HSE06 hybrid DFT run on diamond cubic Si (space group Fd-3m), S on Si's site next to interstitial C, charge +1, spin 1/2, about Cs symmetry, nucleus: S with 1 C at 1.74 Å and 2 Si at 2.26 Å, part of the defect, 1.74 Å from the atom with the most spin (remark: the isotropic part lacks core polarization) finished: isotropic ³³S hyperfine constant = -8.02 MHz, ³³S axial hyperfine coupling constant b (where A∥ = a + 2b) = -1.08 MHz